Simulation summary

Crystal & Symmetry & Method & Volume [Å³/atom] \\
\hline
tetragonal Rb2POF5 & I4mm & r²SCAN & 16.6 \\
rhombohedral AmIrH6 & R-3m & r²SCAN & 8.8 \\
triclinic CuZnGa3 & P-1 & r²SCAN & 17.5 \\
orthorhombic SrMgAg2Ga & Imm2 & r²SCAN & 23.1 \\
tetragonal Co3RhAl4 & P4/mmm & r²SCAN & 11.8 \\
trigonal V2Fe & P-3m1 & r²SCAN & 12.8 \\
orthorhombic Ba2MnHfTe5 & Cmc2_1 & r2SCAN+rVV10 & 34.2 \\
trigonal Ti2Ru4Ga3 & P-3m1 & r²SCAN & 14.1 \\
Ca4CuAu3 & Pmm2 & r²SCAN & 24.9 \\
Fr2LuAgF6 & Fm-3m & r²SCAN & 19.7 \\
monoclinic TlCuUS4 & P2_1/m & r²SCAN & 22.5 \\
TiPt3Ga & C2/c & r²SCAN & 15.0 \\
tetragonal Sr3YIn4 & P4/mmm & r²SCAN & 31.5 \\
tetragonal BaMnRhAs2 & I-4m2 & r²SCAN & 21.8 \\
monoclinic HfZrAu6 & C2/m & r²SCAN & 18.2 \\
orthorhombic CdPd2PtO6 & Cmmm & r²SCAN & 11.6 \\